| Compound | Case | Method | Remark | Result |
|---|---|---|---|---|
| the reaction Ru(dmbd)(CO)3* → Ru(CH3C(CH)C(CH2)CH3)(CO)3* + H* on Ru(0001) precovered with 7.5 O per nm² | 1.59 nm² cell, dmbd: 2,3-dimethylbutadiene | harmonic transition-state theory on r2SCAN+rVV10//rev-vdW-DF2 | the same calculation in rev-vdW-DF2 missed its lab check on clean surfaces' barriers; may be too fast, as any rise to the separated fragments isn't counted | base-10 logarithm of the reaction probability per incident gas molecule at 300 °C, if not blocked by the layer 0.0 |
| reaction Cu(acac)2* → Cu(CH3C(O)CHC(CH2)O)(acac)* + H* on Al-terminated θ-CuAl2(001) precovered with 2.7 CH3CH(CH2)CH3 per nm² | 1.83 nm² cell, acac: acetylacetonate | harmonic transition-state theory on r2SCAN+rVV10//rev-vdW-DF2 | the same calculation in rev-vdW-DF2 missed its lab check on clean surfaces' barriers; the surface itself rearranges; the search may have missed a lower arrangement of the layer; may be too fast, as any rise to the separated fragments isn't counted | base-10 logarithm of the reaction probability per incident gas molecule at 300 °C, if not blocked by the layer 0.0 |
| reaction Rh(C2H4)2(Cp)* → Rh(C2H4)(Cp)* + C2H4* on Rh(111) precovered with 10.2 O per nm² | 1.57 nm² cell | harmonic transition-state theory on r2SCAN+rVV10//rev-vdW-DF2 | the same calculation in rev-vdW-DF2 missed its lab check on clean surfaces' barriers; any barrier to entering the layer is left out; the slab's lower magnetic state isn't used; may be too fast, as any rise to the separated fragments isn't counted | base-10 logarithm of the reaction probability per incident gas molecule at 300 °C, if not blocked by the layer 0.0 |
| NH$_3$* → NH$_2$* + H* on Mo(110) precovered with 5.3 Cl/nm² | 1.12 nm² cell | harmonic transition-state theory on rev-vdW-DF2 | this method missed its lab check on clean surfaces' barriers; the layer rearranges into a higher form than its reference, and a lower one may exist; any barrier to entering the layer is left out | base-10 logarithm of the reaction probability per incident gas molecule at 300 °C, if not blocked by the layer -3.0 |
| reaction Mo(N(CH3)2)4* → Mo(N(CH3)2)3* + N(CH3)2* on Si-terminated tetragonal MoSi2(112) precovered with 15.7 Si per nm² | 1.65 nm² cell | harmonic transition-state theory on optB88-vdW//rev-vdW-DF2 | the same calculation in rev-vdW-DF2 missed its lab check on clean surfaces' barriers; the barrier may be too high, as the path starts above the reactants' lowest state; the search may have missed a lower arrangement of the layer; the layer is metastable | log10 of the reactive sticking coefficient at 300 °C 0.0 |
| the reaction AlHCl2* → AlHCl* + Cl* on Ir(111) | - | harmonic transition-state theory on r2SCAN+rVV10//rev-vdW-DF2 | the same calculation in rev-vdW-DF2 missed its lab check on barriers | log10 of the reactive sticking coefficient at 300 °C 0.0 |